TaAg<sub>2</sub>In (F-43m) by DFT-PBEsol (remark: without LO-TO splitting) → highest phonon wavenumber at q = 0 (without LO–TO splitting) 158 1/cm
MgCd<sub>2</sub>ZnSe<sub>4</sub> (Pm) by DFT (r2SCAN) (remark: without LO-TO splitting) → highest phonon wavenumber at q = 0 (without LO–TO splitting) 278 1/cm
RbCd4P2Sb (R-3m), on the lattice of RbCd4P2As by MACE-MPA-0 (machine-learned potential) (remark: without LO-TO splitting) → highest phonon wavenumber at q = 0 (without LO–TO splitting) 254 1/cm
BeMgGe<sub>2</sub>As<sub>4</sub> (I-42m) by DFT (r2SCAN) (remark: without LO-TO splitting) → highest phonon wavenumber at q = 0 (without LO–TO splitting) 506 1/cm
MgPbC<sub>4</sub>N<sub>4</sub>S<sub>4</sub> (I-4), lattice parameters set to MgHgC<sub>4</sub>N<sub>4</sub>S<sub>4</sub> values by DFT-PBEsol (remark: without LO-TO splitting) → highest phonon wavenumber at q = 0 (without LO–TO splitting) 2151 1/cm
Zr<sub>2</sub>NbVN<sub>4</sub> (Pmm2) by PET-OMat-S (machine-learned potential) (remark: without LO-TO splitting) → highest phonon wavenumber at q = 0 (without LO–TO splitting) 665 1/cm
α-aluminum arsenate, (0001)-plane biaxial strain: +0.75% by hybrid DFT (HSE06) (remark: without LO-TO splitting) → highest phonon wavenumber at q = 0 (without LO–TO splitting) 1048 1/cm
YGe<sub>3</sub> (Cmcm), (010)-plane biaxial strain: +0.8% by DFT-PBEsol (remark: without LO-TO splitting) → highest phonon wavenumber at q = 0 (without LO–TO splitting) 253 1/cm
MoPAs (Cmc21) by DFT (r2SCAN) (remark: without LO-TO splitting) → highest phonon wavenumber at q = 0 (without LO–TO splitting) 447 1/cm
ordered Mg<sub>0.75</sub>Cd<sub>0.25</sub>O (P3m1) by DFT-PBEsol (remark: without LO-TO splitting) → highest phonon wavenumber at q = 0 (without LO–TO splitting) 636 1/cm
SrHfN<sub>2</sub> (P4/nmm) by DFT-PBEsol (remark: without LO-TO splitting) → highest phonon wavenumber at q = 0 (without LO–TO splitting) 733 1/cm
Ta<sub>2</sub>W<sub>2</sub>Cu (I4/mmm) by hybrid DFT (HSE06) (remark: without LO-TO splitting) → highest phonon wavenumber at q = 0 (without LO–TO splitting) 199 1/cm